Simulation summary

wet-etch step in which HF2⁻(aq) cleaves the Si-Si bond of SiH3-SiH3 (cluster model of Si), with 6 extra explicit water molecules and 1 M etchant, via an associative route other than the lowest route identified
functional: ωB97M-V/C-PCM//B3LYP-D4
remark: this method missed its lab check
Gibbs free energy barrier at 25 °C (largest rise from the reactants or any preceding minimum): 105.8 kJ mol⁻¹

ZrCp(NMe2)3 adsorbed on aminated monoclinic HfO2(001), with 3.8 bridging NH2 and 3.8 bridging OH per nm², associative (non-dissociative) adsorption at 0.95 nm⁻²
functional: r2SCAN+rVV10
remark: not checked against measurements; the surface is metastable, as it has a lower form
adsorption energy E_ads (negative = exothermic): -1.09 eV

tetragonal germanium(IV) oxide, complex of aluminum replacing germanium and silicon replacing germanium, most favourable atomic arrangement for each defect charge
functional: DD-r2SCAN
remark: not checked against measurements
relaxation volume (charge state -1, electron reservoir at the VBM): -4.3 Å^3
relaxation volume at charge -1, Fermi level at the bottom of the conduction band: -12.7 Å^3
strain derivative of the defect formation energy, dE_f/dε, for biaxial tension in the (001) plane, q = -1, E_F at the VBM: 66 meV/%
strain sensitivity of the charged-state formation energy at the VBM, q = -1, uniaxial tensile stress along [100], signed per unit tensile strain: 17 meV/%

α-cristobalite SiO2(101) with 4.9 single silanols per nm², reaction O-H* + GeCl4 + pyridine → O-GeCl3* + pyridine·HCl (first ligand exchange), 1.63 nm² cell
functional: RPBE//r2SCAN+rVV10
remark: not checked against measurements
E_ads of both molecules co-adsorbed before reaction, negative when bound: 0.13 eV
net energy change from isolated reactants to isolated products: 0.10 eV
E(separated products) − E(separated reactants) at the best site found: 0.11 eV
ΔE (separated reactants → adsorbed products, before desorption): 0.12 eV
desorption energy of the gas-phase product: -0.02 eV

clean GaAs(110), reaction AsH3(g) → AsH2* + H* (dissociative adsorption; AsH2 goes to the Al atom and H to the As atom) at two bonded surface atoms (bare Al and bare As), 1.35 nm² cell
functional: rev-vdW-DF2//r2SCAN+rVV10
remark: not checked against measurements
adsorption energy before reaction, E(adsorbed) − E(separated): -0.64 eV
E_rxn (product vs. separated reactants): -0.24 eV
reaction energy ΔE, separated reactants → product, at the most favorable site found: -0.75 eV

otherwise hydrogen-terminated Si(001) 2x1 surface, reaction Si4H10(g) → Si2H5* + Si2H5* (dissociative adsorption) at neighbouring atoms of two dimers in one row (bare Si and bare Si), 2.36 nm² supercell
functional: RPBE//r2SCAN+rVV10
remark: r2SCAN+rVV10 missed its lab check on barriers; a barrierless path may exist
transition-state energy relative to the adsorbed state: 0.32 eV
apparent barrier referenced to separated reactants: 0.59 eV
reverse barrier: 2.17 eV
overall energy barrier (largest rise from any state to a later one): 0.59 eV

adsorbed Al(CH3)Cl on the Al-terminated ZrAl3(110) slab in the D0₂₃ structure
functional: rev-vdW-DF2
shortest Al-Zr distance (adsorbate Al, surface Zr): 2.80 Å
shortest adsorbate-surface Al-Al bond length: 2.88 Å
shortest Cl-Al distance (adsorbate Cl, surface Al): 2.37 Å
intramolecular Al–C bond length of the adsorbed species: 1.97 Å
intramolecular C–H bond length of the adsorbed species: 1.10 Å
intramolecular Al–Cl bond length of the adsorbed species: 2.40 Å

(Y, P) co-doped monoclinic Hf0.5Zr0.5O2 (P21/c) with 6.25% Y and 6.25% P on the cation sites, stress-free, Hf14Zr14Y2P2O64 SQS supercell, one configuration
functional: PBEsol
remark: not checked against measurements
total energy difference with respect to the polar Pca2_1 polymorph: -52.7 meV per formula unit